| crystal | theory | net magnetic moment [μB/atom] |
|---|---|---|
| vanadium aluminum carbide MAX phase | r2SCAN+rVV10 | 0.00 |